Simulation summary

With LAK on r²SCAN geometries, we obtain for a Ga atom (with a share of the trapped electrons; neighbours O at 1.77, 1.83 and 1.84 Å; nearest metal Zn at 2.75 Å; 1.71 Å from the defect) at an O vacancy (charge 0; the missing O was bonded to 1 In, 1 Ga and 1 Zn; nearest metals In at 1.6 Å, Ga at 1.7 Å, Zn at 1.8 Å, In at 3.7 Å and Zn at 4.0 Å) in InGaZnO₄ in a low-density amorphous state at 4.75 g/cm³ (remark: such values missed their lab check; a learned potential made the glass; the sign means little, as η is near 1) a C_Q(⁷¹Ga) of -23.2 MHz and an EFG tensor asymmetry of 0.87.